DFT results

Within WC, A15 Ta3Au (No. 223) is found to have a near-Fermi-level density of states (DOS, window half-width ≈ 0.4 eV) of 1.111 states/eV per atom.